DFT results

formula	symmetry	theory	result
CePdZn	P6̄2m, No. 189	r2SCAN meta-GGA	volume 21.0 Å³/atom
SiO2	C2221	r²SCAN shifted to the HSE06 gap	onset of direct absorption at 1 per μm 9.21 eV; calculated onset above band gap 1.73 eV; onset of direct absorption at 10 per μm 9.56 eV; direct absorption at 589 nm 0.00 per μm; efficiency of an ideal solar cell 0.5 μm thick by direct absorption 0.0 %
BaInF5	Pmc21	r2SCAN meta-GGA	energy of formation -3.42 eV/atom
CsNa₂BO₃	Pmmn, No. 59	r2SCAN meta-GGA	mean electron mass 0.43 m_e
LaSi₁₀	P6₃/mmc, No. 194	r2SCAN meta-GGA	electrons per atom (filled shells, La 5d) 2.1; band centre from the Fermi level (filled shells, La 5d) -3.85 eV; electrons per atom (filled shells, La 4f) 0.3; band centre from the Fermi level (filled shells, La 4f) -1.73 eV; electrons per atom (filled shells, Si 3p) 2.7; band centre from the Fermi level (filled shells, Si 3p) -4.35 eV
LiPbGaF₆	P312, No. 149	r²SCAN shifted to the HSE06 gap	onset of direct absorption at 1 per μm 6.69 eV; calculated onset above band gap 0.23 eV; onset of direct absorption at 10 per μm 6.76 eV; direct absorption at 589 nm 0.00 per μm; efficiency of an ideal solar cell 0.5 μm thick by direct absorption 0.0 %
Cu₂CdSiSe₂S₂	Fmm2, No. 42	r2SCAN meta-GGA	mean Bader charge (Cu) 0.48 e; mean Bader charge (Cd) 0.89 e; mean Bader charge (Si) 2.38 e; mean Bader charge (Se) -0.96 e; mean Bader charge (S) -1.15 e
C₂₄H₁₈BrCo₂KO₈	P1̄, No. 2	r²SCAN+rVV10	elastic constant (C44) 14.1 GPa; elastic constant (C55) 11.4 GPa; elastic constant (C66) 8.5 GPa; elastic constant (C14) 3.5 GPa; elastic constant (C15) 1.3 GPa; elastic constant (C16) 0.9 GPa
VNi12Ge3	P4/mmm	r2SCAN meta-GGA	field gradient Vzz (V) 1.63 ×10²¹ V/m²; field gradient's asymmetry (V) 0.00; quadrupole coupling size (V) 2.05 MHz; highest NQR line (V) 0.438 MHz
Cs₃Ca₂NpS₆	C2/m, No. 12	HSE06 hybrid DFT	calculated least direct gap 2.08 eV
C₁₈H₂₈CuF₂N₄O₆	P1̄, No. 2	r²SCAN+rVV10	mean Bader basin volume (N) 12.7 Å³; mean Bader basin volume (H) 4.9 Å³; mean Bader basin volume (Cu) 10.2 Å³; mean Bader basin volume (C) 9.6 Å³; mean Bader basin volume (O) 17.1 Å³; mean Bader basin volume (F) 16.7 Å³
KMnSbI6	P312	r²SCAN+U+rVV10	calculated band gap 2.63 eV
La₂Pt₉Ga	Cmmm, No. 65	r2SCAN meta-GGA	interband ε2 (3 eV) 14; interband ε2 (5 eV) 7.2
PtAgAuZn	P4mm, No. 99	r2SCAN meta-GGA	nearest neighbours (Pt–Zn) 2.59 Å; nearest neighbours (Au–Zn) 2.76 Å; nearest neighbours (Pt–Ag) 2.88 Å
Mn₆AlGe	P4/mmm, No. 123	r2SCAN meta-GGA	states at the Fermi level per eV per atom of its element (Mn 3d) 0.52; states at the Fermi level per eV per atom of its element (Al 3p) 0.27; states at the Fermi level per eV per atom of its element (Ge 4s) 0.005; states at the Fermi level per eV per atom of its element (Ge 4p) 0.14
C₃H₁₃Cl₂N₃OPt	P1̄, No. 2	r²SCAN+rVV10	electrons per atom (filled shells, N 2p) 3.8; band centre from the valence band top (filled shells, N 2p) -7.33 eV; electrons per atom (filled shells, H 1s) 0.6; band centre from the valence band top (filled shells, H 1s) -7.42 eV; electrons per atom (filled shells, Pt 5d) 8.6; band centre from the valence band top (filled shells, Pt 5d) -2.32 eV
Hf₅Sn₂C₃	R3̄m, No. 166	r2SCAN meta-GGA	volume 16.4 Å³/atom
Pd₃B	P6₃22, No. 182	r2SCAN meta-GGA	nearest neighbours (Pd–B) 2.09 Å
CsNi(SCN)₃	P2₁/c, No. 14	r2SCAN meta-GGA	electron density of states mass 16 m_e; effective density of conduction states at 300 K 1.6e+21 per cm³; distance to the next conduction band of its spin 0.20 eV; hole mass 4.4 m_e; hole density of states mass 5.1 m_e; effective density of valence states at 300 K 2.9e+20 per cm³
C₉H₆O₇Sr	P1̄, No. 2	r²SCAN+rVV10 shifted to the HSE06 gap	refractive index at 589 nm (at 10° from b) 1.58; refractive index at 589 nm (at 31° from a) 1.85; refractive index at 589 nm (at 28° from c) 1.93
Mg3CuSn	Pmma	r2SCAN meta-GGA	volume 20.4 Å³/atom
zircon-type NbBO₄	-	r2SCAN meta-GGA	hole mass (in the ab plane) 1.6 m_e; hole mass (along c) 4.3 m_e
UMoO₄	Cmmm, No. 65	r²SCAN+U	energy of formation -2.86 eV/atom
Bi₄As₂S₃	P3̄m1, No. 164	r²SCAN+rVV10	distance to the next valence band 0.13 eV